Computed values

[r2SCAN] BaSnTeO₆ in P312: compression modulus = 94 GPa
[HSE06] Cs2WO(O2)F4 in P-1: calculated bandgap = 5.0 eV
[r2SCAN+rVV10] Ra2InSb2F in P212121: cell volume per atom = 33 Å3/atom
[r2SCAN+rVV10] Rb3SnBr6 in R-3: cell volume per atom = 39 Å3/atom
[r2SCAN, against HSE06's band edges] La₄O₄TeF₂ in I4/mmm, Hᵢ defect: donor ionization energy = 1.84 eV, acceptor level above the VBM = 1.05 eV, ionization energy of the deepest defect level, measured from the nearer band edge = 1.05 eV, E_f(H_i⁺, EF = E_VBM) = 0.69 eV
[r2SCAN] Ca₈Cd₇As₆Se₆ in Cm: compression modulus = 54 GPa
[r2SCAN+rVV10] Mg₉Ni₄Cu₅Sb₉ in I-4m2: shear modulus = 53 GPa, modulus of elasticity in tension = 132 GPa
[r2SCAN] silver aluminate (AgAlO₂) in Pna2₁: ΔHf = -2.1 eV/atom